First-principles data

Compound  System  Theory  Remark  Result
single gas-phase pair of neutral B and Mg atoms  lowest state identified, atoms colliding head-on, vs. initial relative kinetic energy  scalar-relativistic Hartree-Fock  not checked against measurements  internuclear separation at closest approach for E = 1000 eV 0.2477 Å; internuclear separation at closest approach for E = 3000 eV 0.133 Å
single gas-phase pair of neutral F and Al atoms  lowest state identified, atoms colliding head-on, vs. initial relative kinetic energy  scalar-relativistic CCSD(T)  not checked against measurements  internuclear separation at closest approach for E = 1 eV 1.193 Å; internuclear separation at closest approach for E = 3 eV 1.160 Å; internuclear separation at closest approach for E = 10 eV 1.077 Å; internuclear separation at closest approach for E = 30 eV 0.947 Å; internuclear separation at closest approach for E = 100 eV 0.746 Å; internuclear separation at closest approach for E = 300 eV 0.505 Å
isolated neutral Y–Y diatomic system  lowest state identified, atoms colliding head-on, vs. initial relative kinetic energy  scalar-relativistic MP2  not checked against measurements  internuclear separation at closest approach for E = 1 eV 2.083 Å; internuclear separation at closest approach for E = 3 eV 1.949 Å; internuclear separation at closest approach for E = 10 eV 1.730 Å; internuclear separation at closest approach for E = 30 eV 1.473 Å; internuclear separation at closest approach for E = 100 eV 1.177 Å; internuclear separation at closest approach for E = 300 eV 0.910 Å
single gas-phase pair of neutral Cu and Sb atoms  lowest state identified, atoms colliding head-on, vs. initial relative kinetic energy  scalar-relativistic PBE0  not checked against measurements  internuclear separation at closest approach for E = 1000 eV 0.628 Å; internuclear separation at closest approach for E = 3000 eV 0.4533 Å
an isolated pair of neutral N and La atoms  lowest electronic state found, head-on collision, by centre-of-mass energy  scalar-relativistic MP2  not checked against measurements  internuclear separation at closest approach for E = 1000 eV 0.4592 Å; internuclear separation at closest approach for E = 3000 eV 0.2969 Å
single gas-phase pair of neutral Se and Ru atoms  lowest state identified, atoms colliding head-on, vs. initial relative kinetic energy  scalar-relativistic MP2  not checked against measurements  internuclear separation at closest approach for E = 30 eV 1.341 Å; internuclear separation at closest approach for E = 100 eV 1.109 Å; internuclear separation at closest approach for E = 300 eV 0.877 Å; internuclear separation at closest approach for E = 1000 eV 0.632 Å; internuclear separation at closest approach for E = 3000 eV 0.4569 Å
an isolated pair of neutral S and Lu atoms  lowest electronic state found, head-on collision, by centre-of-mass energy  scalar-relativistic Hartree-Fock  not checked against measurements  internuclear separation at closest approach for E = 1 eV 1.808 Å; internuclear separation at closest approach for E = 3 eV 1.739 Å; internuclear separation at closest approach for E = 10 eV 1.581 Å; internuclear separation at closest approach for E = 30 eV 1.344 Å; internuclear separation at closest approach for E = 100 eV 1.053 Å; internuclear separation at closest approach for E = 300 eV 0.810 Å
single gas-phase pair of neutral O and V atoms  lowest state identified, atoms colliding head-on, vs. initial relative kinetic energy  scalar-relativistic Hartree-Fock  not checked against measurements  internuclear separation at closest approach for E = 1 eV 1.316 Å; internuclear separation at closest approach for E = 3 eV 1.252 Å; internuclear separation at closest approach for E = 10 eV 1.118 Å; internuclear separation at closest approach for E = 30 eV 0.940 Å; internuclear separation at closest approach for E = 100 eV 0.732 Å; internuclear separation at closest approach for E = 300 eV 0.557 Å
single gas-phase pair of neutral I and Tl atoms  lowest state identified, atoms colliding head-on, vs. initial relative kinetic energy  scalar-relativistic MP2  not checked against measurements; lacks spin-orbit coupling, which matters here  internuclear separation at closest approach for E = 1 eV 2.105 Å; internuclear separation at closest approach for E = 3 eV 2.020 Å; internuclear separation at closest approach for E = 10 eV 1.836 Å; internuclear separation at closest approach for E = 30 eV 1.597 Å; internuclear separation at closest approach for E = 100 eV 1.305 Å
an isolated pair of neutral Mg and Pb atoms  lowest electronic state found, head-on collision, by centre-of-mass energy  scalar-relativistic CCSD(T)  not checked against measurements; a point of its curve is missing  internuclear separation at closest approach for E = 1000 eV 0.567 Å
an isolated pair of neutral Nb and Re atoms  lowest electronic state found, head-on collision, by centre-of-mass energy  scalar-relativistic ωB97M-V  not checked against measurements; lacks spin-orbit coupling, which matters here  internuclear separation at closest approach for E = 1 eV 1.670 Å; internuclear separation at closest approach for E = 3 eV 1.621 Å; internuclear separation at closest approach for E = 10 eV 1.512 Å; internuclear separation at closest approach for E = 30 eV 1.361 Å; internuclear separation at closest approach for E = 100 eV 1.149 Å
single gas-phase pair of neutral K and Te atoms  lowest state identified, atoms colliding head-on, vs. initial relative kinetic energy  scalar-relativistic PBE0  not checked against measurements  internuclear separation at closest approach for E = 1000 eV 0.603 Å; internuclear separation at closest approach for E = 3000 eV 0.409 Å
single gas-phase pair of neutral C and Cr atoms  lowest state identified, atoms colliding head-on, vs. initial relative kinetic energy  scalar-relativistic CCSD(T)  not checked against measurements  internuclear separation at closest approach for E = 1 eV 1.240 Å; internuclear separation at closest approach for E = 3 eV 1.182 Å; internuclear separation at closest approach for E = 10 eV 1.058 Å; internuclear separation at closest approach for E = 30 eV 0.898 Å; internuclear separation at closest approach for E = 100 eV 0.703 Å; internuclear separation at closest approach for E = 300 eV 0.522 Å
an isolated pair of neutral Mg and La atoms  lowest electronic state found, head-on collision, by centre-of-mass energy  scalar-relativistic MP2  not checked against measurements  internuclear separation at closest approach for E = 3 eV 2.175 Å; internuclear separation at closest approach for E = 10 eV 1.766 Å; internuclear separation at closest approach for E = 30 eV 1.435 Å; internuclear separation at closest approach for E = 100 eV 1.061 Å; internuclear separation at closest approach for E = 300 eV 0.781 Å; internuclear separation at closest approach for E = 1000 eV 0.539 Å
an isolated pair of neutral Mn and Nb atoms  lowest electronic state found, head-on collision, by centre-of-mass energy  scalar-relativistic LDA  not checked against measurements  internuclear separation at closest approach for E = 1000 eV 0.588 Å; internuclear separation at closest approach for E = 3000 eV 0.4083 Å
single gas-phase pair of neutral Ni and W atoms  lowest state identified, atoms colliding head-on, vs. initial relative kinetic energy  scalar-relativistic CCSD(T)  not checked against measurements; lacks spin-orbit coupling, which matters here; less sure, as one determinant describes the pair poorly  internuclear separation at closest approach for E = 1 eV 1.759 Å; internuclear separation at closest approach for E = 3 eV 1.649 Å; internuclear separation at closest approach for E = 30 eV 1.283 Å; internuclear separation at closest approach for E = 100 eV 1.056 Å
single gas-phase pair of neutral Mn and Os atoms  lowest state identified, atoms colliding head-on, vs. initial relative kinetic energy  scalar-relativistic r2SCAN  not checked against measurements; lacks spin-orbit coupling, which matters here  internuclear separation at closest approach for E = 1 eV 1.661 Å; internuclear separation at closest approach for E = 3 eV 1.570 Å; internuclear separation at closest approach for E = 10 eV 1.430 Å; internuclear separation at closest approach for E = 30 eV 1.263 Å; internuclear separation at closest approach for E = 100 eV 1.050 Å
an isolated pair of neutral Li and Ge atoms  lowest electronic state found, head-on collision, by centre-of-mass energy  scalar-relativistic MP2  not checked against measurements  internuclear separation at closest approach for E = 1 eV 1.646 Å; internuclear separation at closest approach for E = 3 eV 1.502 Å; internuclear separation at closest approach for E = 10 eV 1.204 Å; internuclear separation at closest approach for E = 30 eV 0.911 Å; internuclear separation at closest approach for E = 100 eV 0.654 Å; internuclear separation at closest approach for E = 300 eV 0.4502 Å
single gas-phase pair of neutral Sc and Hg atoms  lowest state identified, atoms colliding head-on, vs. initial relative kinetic energy  scalar-relativistic Hartree-Fock  not checked against measurements  internuclear separation at closest approach for E = 1 eV 2.664 Å; internuclear separation at closest approach for E = 3 eV 2.212 Å; internuclear separation at closest approach for E = 10 eV 1.808 Å; internuclear separation at closest approach for E = 30 eV 1.466 Å; internuclear separation at closest approach for E = 100 eV 1.136 Å; internuclear separation at closest approach for E = 300 eV 0.879 Å
single gas-phase pair of neutral P and La atoms  lowest state identified, atoms colliding head-on, vs. initial relative kinetic energy  scalar-relativistic r2SCAN  not checked against measurements; r2SCAN's free La atom has a configuration that isn't the lowest in CCSD(T)  internuclear separation at closest approach for E = 1 eV 1.828 Å; internuclear separation at closest approach for E = 3 eV 1.761 Å; internuclear separation at closest approach for E = 10 eV 1.611 Å; internuclear separation at closest approach for E = 30 eV 1.397 Å; internuclear separation at closest approach for E = 100 eV 1.113 Å
an isolated pair of neutral Ca and Kr atoms  lowest electronic state found, head-on collision, by centre-of-mass energy  scalar-relativistic ωB97M-V  not checked against measurements  internuclear separation at closest approach for E = 1 eV 2.524 Å; internuclear separation at closest approach for E = 3 eV 2.148 Å; internuclear separation at closest approach for E = 10 eV 1.782 Å; internuclear separation at closest approach for E = 30 eV 1.449 Å; internuclear separation at closest approach for E = 100 eV 1.091 Å; internuclear separation at closest approach for E = 300 eV 0.808 Å
single gas-phase pair of neutral Mo and Sn atoms  lowest state identified, atoms colliding head-on, vs. initial relative kinetic energy  scalar-relativistic PBE0  not checked against measurements  internuclear separation at closest approach for E = 1 eV 2.075 Å; internuclear separation at closest approach for E = 3 eV 1.955 Å; internuclear separation at closest approach for E = 10 eV 1.750 Å; internuclear separation at closest approach for E = 30 eV 1.513 Å; internuclear separation at closest approach for E = 100 eV 1.212 Å; internuclear separation at closest approach for E = 300 eV 0.945 Å
an isolated pair of neutral V and Te atoms  lowest electronic state found, head-on collision, by centre-of-mass energy  scalar-relativistic ωB97M-V  not checked against measurements  internuclear separation at closest approach for E = 1 eV 1.900 Å; internuclear separation at closest approach for E = 3 eV 1.821 Å; internuclear separation at closest approach for E = 10 eV 1.649 Å; internuclear separation at closest approach for E = 30 eV 1.419 Å; internuclear separation at closest approach for E = 100 eV 1.132 Å; internuclear separation at closest approach for E = 300 eV 0.864 Å
single gas-phase pair of neutral N and Lu atoms  lowest state identified, atoms colliding head-on, vs. initial relative kinetic energy  scalar-relativistic PBE0  not checked against measurements  internuclear separation at closest approach for E = 1000 eV 0.4534 Å; internuclear separation at closest approach for E = 3000 eV 0.3052 Å
single gas-phase pair of neutral Nb and Ba atoms  lowest state identified, atoms colliding head-on, vs. initial relative kinetic energy  scalar-relativistic MP2  not checked against measurements  internuclear separation at closest approach for E = 3000 eV 0.511 Å
an isolated pair of neutral B and Zr atoms  lowest electronic state found, head-on collision, by centre-of-mass energy  scalar-relativistic LDA  not checked against measurements  internuclear separation at closest approach for E = 1 eV 1.402 Å; internuclear separation at closest approach for E = 3 eV 1.339 Å; internuclear separation at closest approach for E = 10 eV 1.200 Å; internuclear separation at closest approach for E = 30 eV 1.018 Å; internuclear separation at closest approach for E = 100 eV 0.791 Å; internuclear separation at closest approach for E = 300 eV 0.574 Å
single gas-phase pair of neutral Ne and Ir atoms  lowest state identified, atoms colliding head-on, vs. initial relative kinetic energy  scalar-relativistic LDA  not checked against measurements; lacks spin-orbit coupling, which matters here  internuclear separation at closest approach for E = 1 eV 1.919 Å; internuclear separation at closest approach for E = 3 eV 1.656 Å; internuclear separation at closest approach for E = 10 eV 1.424 Å; internuclear separation at closest approach for E = 30 eV 1.204 Å; internuclear separation at closest approach for E = 100 eV 0.955 Å
an isolated pair of neutral B and Te atoms  lowest electronic state found, head-on collision, by centre-of-mass energy  scalar-relativistic Hartree-Fock  not checked against measurements  internuclear separation at closest approach for E = 1 eV 1.582 Å; internuclear separation at closest approach for E = 3 eV 1.510 Å; internuclear separation at closest approach for E = 10 eV 1.357 Å; internuclear separation at closest approach for E = 30 eV 1.145 Å; internuclear separation at closest approach for E = 100 eV 0.859 Å; internuclear separation at closest approach for E = 300 eV 0.624 Å
single gas-phase pair of neutral Ir and Pt atoms  lowest state identified, atoms colliding head-on, vs. initial relative kinetic energy  scalar-relativistic MP2  not checked against measurements; lacks spin-orbit coupling, which matters here; far from CCSD(T), as second order isn't enough  internuclear separation at closest approach for E = 3 eV 1.755 Å; internuclear separation at closest approach for E = 10 eV 1.640 Å
an isolated pair of neutral Zr and Pb atoms  lowest electronic state found, head-on collision, by centre-of-mass energy  scalar-relativistic CCSD(T)  not checked against measurements; lacks spin-orbit coupling, which matters here  internuclear separation at closest approach for E = 1 eV 2.146 Å; internuclear separation at closest approach for E = 3 eV 2.045 Å; internuclear separation at closest approach for E = 30 eV 1.573 Å; internuclear separation at closest approach for E = 100 eV 1.262 Å
single gas-phase pair of neutral Sr and Cs atoms  lowest state identified, atoms colliding head-on, vs. initial relative kinetic energy  scalar-relativistic CCSD(T)  not checked against measurements  internuclear separation at closest approach for E = 1000 eV 0.707 Å; internuclear separation at closest approach for E = 3000 eV 0.4986 Å
single gas-phase pair of neutral Sb and Ba atoms  lowest state identified, atoms colliding head-on, vs. initial relative kinetic energy  scalar-relativistic ωB97M-V  not checked against measurements  internuclear separation at closest approach for E = 1000 eV 0.747 Å; internuclear separation at closest approach for E = 3000 eV 0.536 Å